Zn5Ga2Al4 in C2/m; DFT-r2SCAN; shortest Zn–Al distance 2.61 angstrom; shortest Zn–Ga distance 2.62 angstrom; shortest Zn–Zn bond length 2.63 angstrom; shortest Al–Al bond length 2.65 angstrom
tetragonal Al4Ta2Sc in I4/mmm, No. 139; DFT-r2SCAN; shortest Al–Al bond length 2.66 angstrom; shortest Ta–Ta bond length 2.71 angstrom; shortest Sc–Al distance 2.89 angstrom
orthorhombic SbSeBr in Pnma, No. 62; r2SCAN+rVV10; shortest Sb–Se distance 2.63 angstrom; shortest Sb–Br distance 2.96 angstrom
LaAg5Te4 in Immm; r2SCAN+rVV10; shortest Ag–Te distance 2.79 angstrom; shortest La–Te distance 3.24 angstrom
face-centered cubic Pt; DFT-r2SCAN; shortest Pt–Pt bond length 2.79 angstrom
monoclinic Pt2LaSi2 in P21/c, No. 14; DFT-r2SCAN; shortest Pt–Si distance 2.43 angstrom; shortest La–Si distance 3.19 angstrom
monoclinic In6Au3Sr in P21/m, No. 11; DFT-r2SCAN; shortest Au–In distance 2.76 angstrom; shortest Sr–In distance 3.33 angstrom
tetragonal Ga2NiFe in P4/mmm, No. 123; DFT-r2SCAN; shortest Ni–Ga distance 2.52 angstrom; shortest Fe–Fe bond length 2.65 angstrom
orthorhombic IrCo3 in Pnma, No. 62; DFT-r2SCAN; shortest Co–Co bond length 2.50 angstrom; shortest Co–Ir distance 2.52 angstrom
rhombohedral InNb2C in R-3m, No. 166; DFT-r2SCAN; shortest Nb–C distance 2.18 angstrom; shortest Nb–In distance 3.06 angstrom
trigonal In2Zn2Au4Ca3 in P-3m1, No. 164; DFT-r2SCAN; shortest Au–Zn distance 2.66 angstrom; shortest Au–In distance 2.80 angstrom; shortest Ca–Au distance 2.99 angstrom
monoclinic AuNiLa2 in P21/m, No. 11; DFT-r2SCAN; shortest La–Ni distance 2.92 angstrom; shortest Ni–Au distance 2.97 angstrom
tetragonal Zn4RhNi15 in P4/mmm, No. 123; DFT-r2SCAN; shortest Ni–Zn distance 2.48 angstrom; shortest Ni–Ni bond length 2.49 angstrom; shortest Ni–Rh distance 2.51 angstrom
monoclinic BiRb2F7 in C2/c, No. 15; DFT-r2SCAN; shortest Bi–F distance 2.05 angstrom; shortest Rb–F distance 2.78 angstrom
Fe5Co2 in C2/m; DFT-r2SCAN; shortest Fe–Co distance 2.44 angstrom
monoclinic BeTlKF6 in P21/m, No. 11; DFT-r2SCAN; shortest Be–F distance 1.53 angstrom; shortest Tl–F distance 2.21 angstrom; shortest K–F distance 2.72 angstrom
monoclinic Li3Fr2Br5 in C2/m, No. 12; r2SCAN+rVV10; shortest Li–Br distance 2.48 angstrom; shortest Fr–Br distance 3.63 angstrom
monoclinic ordered K0.5Na0.5CeSe2 in P2/m, No. 10; r2SCAN+rVV10; shortest Ce–Se distance 2.97 angstrom; shortest Na–Se distance 3.18 angstrom; shortest K–Se distance 3.21 angstrom
triclinic UCoI6 in P-1, No. 2; r2SCAN+U+rVV10; shortest Co–I distance 2.82 angstrom; shortest U–I distance 2.99 angstrom
rhombohedral UPb2SrS6 in R3, No. 146; r2SCAN+rVV10; shortest U–S distance 2.55 angstrom; shortest Pb–S distance 2.87 angstrom; shortest Sr–S distance 2.90 angstrom
monoclinic ThCe2Na3Se6 in C2/m, No. 12; r2SCAN+rVV10; shortest Th–Se distance 2.93 angstrom; shortest Ce–Se distance 3.00 angstrom; shortest Na–Se distance 3.00 angstrom
rhombohedral Co8FeY3 in R-3m, No. 166; DFT-r2SCAN; shortest Co–Co bond length 2.37 angstrom; shortest Fe–Co distance 2.50 angstrom; shortest Y–Co distance 2.93 angstrom
tetragonal Bi8Ni3Y4 in P-4m2, No. 115; r2SCAN+rVV10; shortest Ni–Bi distance 2.58 angstrom; shortest Y–Ni distance 3.08 angstrom; shortest Bi–Bi bond length 3.16 angstrom
triclinic TlCsGeSe2S in P-1, No. 2; r2SCAN+rVV10; shortest Ge–S distance 2.29 angstrom; shortest Ge–Se distance 2.30 angstrom; shortest Tl–Se distance 3.03 angstrom; shortest Cs–Se distance 3.58 angstrom
monoclinic ZrHgF5 in P21/c, No. 14; DFT-r2SCAN; shortest Zr–F distance 2.00 angstrom; shortest Hg–F distance 2.16 angstrom
rhombohedral B6C in R-3m, No. 166; DFT-r2SCAN; shortest B–C distance 1.54 angstrom; shortest B–B bond length 1.70 angstrom
monoclinic PtCr3P4 in Pm, No. 6; DFT-r2SCAN; shortest Cr–P distance 2.32 angstrom; shortest Pt–P distance 2.45 angstrom
hexagonal Al13Au9Y4 in P-6m2, No. 187; DFT-r2SCAN; shortest Au–Al distance 2.46 angstrom; shortest Y–Au distance 3.14 angstrom
orthorhombic Zr4HfN6 in Cmcm, No. 63; DFT-r2SCAN; shortest Zr–N distance 2.12 angstrom; shortest Hf–N distance 2.19 angstrom
tetragonal PtIr4Nb5 in P4/mmm, No. 123; DFT-r2SCAN; shortest Nb–Ir distance 2.78 angstrom; shortest Pt–Pt bond length 2.85 angstrom
monoclinic Pt2Ni2Mo in C2/m, No. 12; DFT-r2SCAN; shortest Ni–Ni bond length 2.59 angstrom; shortest Mo–Ni distance 2.60 angstrom; shortest Ni–Pt distance 2.60 angstrom
Li3Al3(PO4)3(OH)2F in P1; DFT-r2SCAN; shortest H–O distance 0.97 angstrom; shortest P–O distance 1.52 angstrom; shortest Al–O distance 1.83 angstrom; shortest Al–F distance 1.89 angstrom; shortest Li–F distance 1.94 angstrom; shortest Li–O distance 1.96 angstrom